First-principles data

We ran r2SCAN + SOC on strontium germanate (space group C2/c, no. 15) and found that its VB spin splitting is 0.00 meV, its linear spin-splitting coefficient for holes is 0.00 eV Å, its spin-orbit-induced spin splitting in the conduction band is 0.00 meV and its linear spin-splitting coefficient of the conduction band is 0.00 eV Å.
We ran r2SCAN + SOC on magnesium zirconate (space group Pnma, no. 62) and found that its VB spin splitting is 0.00 meV, its linear spin-splitting coefficient for holes is 0.00 eV Å, its spin-orbit-induced spin splitting in the conduction band is 0.00 meV and its linear spin-splitting coefficient of the conduction band is 0.00 eV Å.
We ran r2SCAN + SOC on wurtzite boron arsenide (space group P6$_3$mc, no. 186) and found that its VB spin splitting is 0.00 meV, its spin-orbit-induced spin splitting in the conduction band is 0.00 meV and its linear spin-splitting coefficient of the conduction band is 0.09 eV Å.
When InYTl$_2$Cl$_6$ (space group R3, no. 146) is calculated with r2SCAN + SOC, the VB spin splitting is 0.00 meV and the spin-orbit-induced spin splitting in the conduction band is 120 meV.
We ran r2SCAN + SOC on InCs$_3$O$_3$ (space group P2$_1$/c, no. 14) and found that its VB spin splitting is 0.00 meV, its linear spin-splitting coefficient for holes is 0.00 eV Å, its spin-orbit-induced spin splitting in the conduction band is 0.00 meV and its linear spin-splitting coefficient of the conduction band is 0.00 eV Å.
We ran r2SCAN + SOC on C$_7$H$_6$ClN$_5$Zn (space group Cc, no. 9) and found that its VB spin splitting is 7 meV and its spin-orbit-induced spin splitting in the conduction band is 0.00 meV.
We ran r2SCAN + SOC on RhNaK$_2$H$_6$ (space group P$\bar{3}$m1, no. 164) and found that its VB spin splitting is 0.00 meV, its linear spin-splitting coefficient for holes is 0.00 eV Å, its spin-orbit-induced spin splitting in the conduction band is 0.00 meV and its linear spin-splitting coefficient of the conduction band is 0.00 eV Å.
When RbLa2CuSe3S (space group Cmcm) is calculated with r2SCAN + SOC, the VB spin splitting is 0.00 meV, the linear spin-splitting coefficient for holes is 0.00 eV Å, the spin-orbit-induced spin splitting in the conduction band is 0.00 meV and the linear spin-splitting coefficient of the conduction band is 0.00 eV Å.
We ran r2SCAN + SOC on strontium triarsenide (space group C2/m, no. 12) and found that its VB spin splitting is 0.00 meV, its linear spin-splitting coefficient for holes is 0.00 eV Å, its spin-orbit-induced spin splitting in the conduction band is 0.00 meV and its linear spin-splitting coefficient of the conduction band is 0.00 eV Å.
When GaTeSe$_2$ (space group P1, no. 1) is calculated with r2SCAN + SOC, the VB spin splitting is 92 meV and the spin-orbit-induced spin splitting in the conduction band is 83 meV.
When KMnO4 (space group Pnma) is calculated with r2SCAN + SOC, the VB spin splitting is 0.00 meV, the linear spin-splitting coefficient for holes is 0.00 eV Å, the spin-orbit-induced spin splitting in the conduction band is 0.00 meV and the linear spin-splitting coefficient of the conduction band is 0.00 eV Å.
When LiKCsH$_3$ (space group P2$_1$/m, no. 11) is calculated with r2SCAN + SOC, the VB spin splitting is 0.00 meV, the linear spin-splitting coefficient for holes is 0.00 eV Å, the spin-orbit-induced spin splitting in the conduction band is 0.00 meV and the linear spin-splitting coefficient of the conduction band is 0.00 eV Å.
When Pb2Sn3S8 (space group C2/m) is calculated with r2SCAN + SOC, the VB spin splitting is 0.00 meV, the linear spin-splitting coefficient for holes is 0.00 eV Å, the spin-orbit-induced spin splitting in the conduction band is 0.00 meV and the linear spin-splitting coefficient of the conduction band is 0.00 eV Å.
When SrCa$_2$Te$_3$O$_9$ (space group P2$_1$, no. 4) is calculated with r2SCAN + SOC, the VB spin splitting is 0.00 meV and the spin-orbit-induced spin splitting in the conduction band is 5 meV.
When PdSrO$_3$ (space group Pnma, no. 62) is calculated with r2SCAN + SOC, the VB spin splitting is 0.00 meV, the linear spin-splitting coefficient for holes is 0.00 eV Å, the spin-orbit-induced spin splitting in the conduction band is 0.00 meV and the linear spin-splitting coefficient of the conduction band is 0.00 eV Å.
When WInO$_4$F (space group C2/m, no. 12) is calculated with r2SCAN + SOC, the VB spin splitting is 0.00 meV, the linear spin-splitting coefficient for holes is 0.00 eV Å, the spin-orbit-induced spin splitting in the conduction band is 0.00 meV and the linear spin-splitting coefficient of the conduction band is 0.00 eV Å.
We ran r2SCAN + SOC on TaRhSr$_4$O$_8$ (space group Cmmm, no. 65) and found that its VB spin splitting is 0.00 meV, its linear spin-splitting coefficient for holes is 0.00 eV Å, its spin-orbit-induced spin splitting in the conduction band is 0.00 meV and its linear spin-splitting coefficient of the conduction band is 0.00 eV Å.
When ZrYF$_7$ (space group P2$_1$, no. 4) is calculated with r2SCAN + SOC, the VB spin splitting is 1 meV and the spin-orbit-induced spin splitting in the conduction band is 4 meV.
We ran r2SCAN + SOC on Cs2SbF5 (space group Cmcm) and found that its VB spin splitting is 0.00 meV, its linear spin-splitting coefficient for holes is 0.00 eV Å, its spin-orbit-induced spin splitting in the conduction band is 0.00 meV and its linear spin-splitting coefficient of the conduction band is 0.00 eV Å.
When Nb$_2$Cs$_3$S$_{11}$ (space group P2$_1$/c, no. 14) is calculated with r2SCAN + SOC, the VB spin splitting is 0.00 meV, the linear spin-splitting coefficient for holes is 0.00 eV Å, the spin-orbit-induced spin splitting in the conduction band is 0.00 meV and the linear spin-splitting coefficient of the conduction band is 0.00 eV Å.
When CsAgCdCl4 (space group P21/m) is calculated with r2SCAN + SOC, the VB spin splitting is 0.00 meV, the linear spin-splitting coefficient for holes is 0.00 eV Å, the spin-orbit-induced spin splitting in the conduction band is 0.00 meV and the linear spin-splitting coefficient of the conduction band is 0.00 eV Å.
When InI$_2$Br (space group P$\bar{1}$, no. 2) is calculated with r2SCAN + SOC, the VB spin splitting is 0.00 meV, the linear spin-splitting coefficient for holes is 0.00 eV Å, the spin-orbit-induced spin splitting in the conduction band is 0.00 meV and the linear spin-splitting coefficient of the conduction band is 0.00 eV Å.
When PtCs$_2$Br$_2$Cl$_4$ (space group I4/mmm, no. 139) is calculated with r2SCAN + SOC, the VB spin splitting is 0.00 meV, the linear spin-splitting coefficient for holes is 0.00 eV Å, the spin-orbit-induced spin splitting in the conduction band is 0.00 meV and the linear spin-splitting coefficient of the conduction band is 0.00 eV Å.
When BaH$_2$Cl$_4$ (space group Fddd, no. 70) is calculated with r2SCAN + SOC, the VB spin splitting is 0.00 meV, the linear spin-splitting coefficient for holes is 0.00 eV Å, the spin-orbit-induced spin splitting in the conduction band is 0.00 meV and the linear spin-splitting coefficient of the conduction band is 0.00 eV Å.